crystal	space group	case	theory	remark	result
Nb2Ru3Al	P4/mmm, tetragonal	V_{Ru}[0] (8-fold site), 24-atom supercell, elemental reference states	PET-OMAD-S (machine-learned potential)	-	defect formation energy 1.75 eV
Zr4N5	C2/m, monoclinic	-	PET-MAD-S 1.6 (machine-learned potential)	-	isotropic shear modulus μ (Hill approximation) 118.5 GPa; Hill-averaged Young's modulus 298.4 GPa; Poisson's ratio from the Hill-averaged bulk and shear moduli 0.259; polycrystalline longitudinal sound velocity 7.758 km/s; vt (polycrystal) 4.427 km/s; θD from elastic constants 618.7 K
LiLa2TaO6	R-3, rhombohedral	-	HISS+SOC	-	calculated band gap Eg 6.49 eV
In2Ga2Al3As7	Cm, monoclinic	Ga_{Al}[0] (site 3 of 3), 56-atom supercell, elemental reference states	HSE06	doubtful: it includes the strain energy of another functional's geometry	defect formation energy 0.35 eV
Ca3Pd2Sn3	C2/m, monoclinic	-	PBEsol	-	a-axis length 16.38 Å; b-axis length 4.617 Å; lattice parameter c 5.233 Å; calculated density 5.902 g/cc; mean nearest-neighbor separation 2.839 Å; lattice parameter β (conventional cell) 101.5 deg
Fe6Co3Pt4Ni3	Cmmm, orthorhombic	Al_{Fe} (next to 2 Co, 4 Fe, 2 Ni and 4 Pt), substituted fraction x = 1/12	HSEsol	-	D(E) averaged from about 0.4 eV below to about 0.4 eV above EF 0.281 states/eV per atom; electron spin polarization in an energy window around EF -42.34 %; net spin magnetisation per cell 54.86 Bohr magnetons; largest atomic spin magnetic moment 3.447 Bohr magnetons
AgBi2O3F (010) surface	P21/m, monoclinic	slab thickness = 7.1 Å	PBEsol	-	ionisation energy 4.95 eV
AgCdGaTe3	Cm	(010) surface, 6.7 Å film	r2SCAN	-	ionisation energy 5.34 eV
RuIrCo	I4mm, tetragonal	-	PBEsol	doubtful	largest atomic spin magnetic moment 1.045 Bohr magnetons
Pb3O4	Pbam	Be substituting for Pb (site 2 of 2), 1 in 12	r2SCAN	-	b-axis length 10.08 Å; lattice parameter c 3.417 Å; average of the 6 shortest interatomic distances from the doping site 2.175 Å; relative change in volume per atom -0.950 %
Ca2MgZnBi4	I-4m2, tetragonal	O_{i}[0], 32-atom supercell, elemental reference states	r2SCAN+rVV10	-	defect formation energy -3.01 eV
CaGeSeO6	P312, trigonal	-	HSE06	-	a-axis length 4.858 Å; lattice parameter c 5.094 Å; calculated density 4.588 g/cc; mean nearest-neighbor separation 1.865 Å; shortest interatomic contact 1.789 Å